Within DD-RSH-CAM, Sr on Ti's site in tetragonal PbTiO3 [P4mm] is found to have a closest strontium–oxygen distance, charge state 0 of 2.33 Å, an off-center distance of the Sr dopant, charge state 0 of 0.22 Å, a closest strontium–oxygen distance, charge state -2 of 2.26 Å and an off-center distance of the Sr dopant, charge state -2 of 0.23 Å.